DFT results

Within HSE06, of the electrons alone, at long wavelengths, CsTl4InAl4Ge5O20 [P-4] is found to have an index of refraction (n) of 1.652 and a double refraction of 0.036.
Y2Ti3O9 [P2_12_12_1] was studied in r2SCAN, of the electrons alone, at long wavelengths, where its index of refraction (n) equals 2.303 and its double refraction equals 0.061.